Calculations on an O-site vacancy paired with a S-for-O substitution (V_O–S_O) in zirconium orthosilicate (ZrSiO4) in I41/amd (at the global minimum of its migration energy profile) with GGA-PBEsol (remark: not checked against measurements) yield a relaxation volume (charge state +2, electron reservoir at the VBM) of 8.6 Å3 and a relaxation volume ΔV_rel of the +2 charge state, Fermi energy at the conduction band edge of 16.8 Å3.
Calculations on an Ir-for-Zn substitution (Ir_Zn) in wurtzite zinc(II) oxide (most stable geometry for each charge state) with r²SCAN (remark: not checked against measurements) yield a relaxation volume (charge state +1, electron reservoir at the VBM) of 9.2 Å3, a relaxation volume ΔV_rel of the +1 charge state, Fermi energy at the conduction band edge of 10.9 Å3, a change in formation energy per unit tensile biaxial strain in the (001) plane for charge state +1 with the Fermi level at the valence band maximum of -172 meV/%, a rate of change of the formation energy with uniaxial-stress tensile strain along [100], q = +1, Fermi energy at the valence band edge, lowest value over orientations of -80 meV/% and a max. dE_f/dε over orientations (uniaxial stress ∥ [100], tensile ε > 0, q = +1, EF = E_VBM) of -28 meV/%.